With transition-state theory on optB88-vdW//r²SCAN+rVV10, we obtain for the reaction Ru(acac)2(CO)2 → C12H13O6Ru* + H* (by C-H scission, with the H going to the surface's N; Ru(acac)2(CO)2 = bis(acetylacetonato)dicarbonylruthenium) at a full inhibitor layer of aniline (bound by aniline → C6H6N* + ½ H2; 4.5 per nm²), less one molecule per cell, on bare TiN(100) slab (in-plane cell area 1.78 nm², pressure of the gas 10 Pa) (remark: not checked against measurements; an unconfirmed saddle; with estimated vibrations) a log10 of the surface reaction rate constant relative to the adsorbed state, k in s⁻¹, T = 250 °C of -7.8. With transition-state theory on optB88-vdW//r²SCAN+rVV10, we obtain for the reaction CHO2* + H2O → HCOOH + OH* at a full inhibitor layer of HCOOH (bound by HCOOH + OH* → CHO2* + H2O; 6.7 per nm²) on non-crystalline HfO2 with 6.7 surface OH groups per square nanometer (in-plane cell area 1.19 nm², pressure of the gas 10 Pa) (remark: r2SCAN+rVV10 missed its lab check on layers' densities and losses; a higher saddle may lie on the way; an unconfirmed saddle; one patch of a glass that a learned potential made; the loss may only thin the layer; with estimated vibrations) a log10(net TOF / s⁻¹) at 150 °C, without competing reactions of -4.9, a log10(net TOF / s⁻¹) at 250 °C, without competing reactions of -3.4, a log10(net TOF / s⁻¹) at 350 °C, without competing reactions of -2.3 and a log10(net TOF / s⁻¹) at 450 °C, without competing reactions of -1.5. With optB88-vdW//r²SCAN+rVV10, we obtain for the reaction [C5H7O2]* + Ru(PhEt)(Et-chd) → [C5H7O2]Ru(PhEt)* + Et-chd (Ru(PhEt)(Et-chd) = (1-ethyl-1,4-cyclohexadiene)(ethylbenzene)ruthenium) at a full inhibitor layer of acetylacetone (enol) (bound by Hacac → C5H7O2* + ½ H2; 2.7 per nm²) on clean Cu(111) (slab cell with a surface area of 1.48 nm²) (remark: not checked against measurements; from a constrained structure, not a true saddle; the true top may be higher) a TS energy relative to separated reactants of 0.66 eV and an activation barrier from the adsorbed state of 1.62 eV. Calculations on the reaction Ru(EtCp)2 → C14H17Ru* + H* (by C-H scission, with the H going to the surface's O; Ru(EtCp)2 = bis(ethylcyclopentadienyl)ruthenium) on W(110), with half a layer of O in threefold hollows (2×1) (1.13 nm² cell) with rev-vdW-DF2//r²SCAN+rVV10 (remark: r2SCAN+rVV10 missed its lab check on barriers) yield an activation barrier from the adsorbed state of 0.44 eV and a TS energy relative to separated reactants of -0.41 eV. With r²SCAN+rVV10, we obtain for the reaction Co(CO)2* + H2 → CoH(CO)2* + H* (with that H on an atom that held the fragment) on a-SiO2 (4.1 OH/nm²) bearing O-Co(CO)2* formed by O-H* + CpCo(CO)2 → O-Co(CO)2* + CpH (slab cell with a surface area of 1.45 nm²) (remark: one patch of a glass that a learned potential made; other bonds change too; the precursor's own reaction is doubtful; the slab has a lower form) a d_H-O (new bond, product state) of 0.98 Å and a d_Co-H (new bond, product state) of 1.52 Å. Calculations on H2O adsorbed on a full inhibitor layer of isopropanol (bound by iPrOH → C3H7O* + ½ H2; 3.8 per nm²) on clean Ru(0001) (slab cell with a surface area of 1.57 nm²) with RPBE//r²SCAN+rVV10 (remark: r2SCAN+rVV10 missed its lab check on layers' densities and losses; includes a rearrangement of the surface) yield a molecular adsorption energy (negative if bound) of 0.12 eV.